Calculated properties

With DFT-r2SCAN, we obtain for Ba2GaMg4Zn3 in #115 a gallium 4p occupation number per atom of 3.5 and an occupied Ga 4p band center relative to the Fermi level of -1.54 eV.
With r²SCAN+U+rVV10, we obtain for FeIO3Sr2 in #129 a ΔE_hull of 0.0 meV/atom, a density of 5.24 g/cm³ and a ΔHf (incl. SOC) of -2.450 eV atom⁻¹.
Calculations on Co2MoTa3 in #42 with DFT-r2SCAN yield an ε2^inter(0.5 eV) of 87, an ε2^inter(0.75 eV) of 61, an ε2^inter(1 eV) of 48, an ε2^inter(1.25 eV) of 43, an ε2^inter(1.5 eV) of 39 and an ε2^inter(2 eV) of 31.
With r²SCAN+U, we obtain for F18Mn7 in #2 a mean Bader atomic volume of manganese of 8.8 Å3 and a mean Bader atomic volume of fluorine of 15.1 Å3.